First-principles data

Fm-3m ThGe(100) on P42/nmc ZrO2(100) by r2SCAN+rVV10 with HSE06 band edges (remark: this method failed a lab check: a barrier's change between two metals on one substrate) => n-SBH 1.14 eV, p-SBH 4.55 eV